Computed values

We ran HSE06@PBE on the In2GaN3 (100) surface (Cmc2_1, orthorhombic) (5.2 Å thick layer) and found that its E_vac − E_CBM is 4.64 eV.
When GeBi2Te4 (R3m, rhombohedral) is calculated with r²SCAN+rVV10 (remark: doubtful: it includes the strain energy of another functional's geometry), the E_f is -0.18 eV per atom. Experimentally, GeBi2Te4 (R-3m) has a formation enthalpy of -114 kJ/mol.